Simulation summary

[r²SCAN ΔSCF on r²SCAN+rVV10 geometries] hydroxylated α-cristobalite SiO2(101) (single silanols, 4.9 OH/nm²), C atom (in a molecule with no bond to the surface; bonded to 3 H and C) of intact adsorbed BuSH, surface coverage 0.61 nm⁻² (remark: not checked against measurements): core-level C 1s binding-energy shift (relative to C bonded to 3 H and C in gaseous BuSH) = -0.70 eV, initial-state part of the C 1s shift (relative to C bonded to 3 H and C in gaseous BuSH) = 0.05 eV, final-state (screening) part of the C 1s shift (relative to C bonded to 3 H and C in gaseous BuSH) = -0.75 eV